Computed values

| compound | space group | case | theory | remark | surface energy [J/m²] |
|---|---|---|---|---|---|
| SrMo5O8 | P21/c | (012) surface | r²SCAN | may be polar | 1.3 |
| cesium gold bromide Cs2Au6Br | P-3, no. 147 | (0001)-oriented surface | r2SCAN+rVV10 | - | 0.4 |